{"formula": "Li2GeSe3", "sg": "Imm2", "xc": "QSGW with the vertex", "bandgap Eg (QSGW + vertex) [eV]": 2.34, "minimum vertical gap Eg,dir at the vertex-corrected QSGW level [eV]": 2.42}
{"formula": "RhIrSe3", "sg": "#148", "xc": "QSGW with the vertex", "bandgap Eg (QSGW + vertex) [eV]": 0.41, "minimum vertical gap Eg,dir at the vertex-corrected QSGW level [eV]": 0.80}
{"formula": "TeSeO4", "sg": "#84", "xc": "QSGW with the vertex", "bandgap Eg (QSGW + vertex) [eV]": 6.16, "minimum vertical gap Eg,dir at the vertex-corrected QSGW level [eV]": 6.22}
{"formula": "KBaBi", "sg": "P63/mmc", "xc": "QSGW with the vertex", "bandgap Eg (QSGW + vertex) [eV]": 0.60, "minimum vertical gap Eg,dir at the vertex-corrected QSGW level [eV]": 0.60}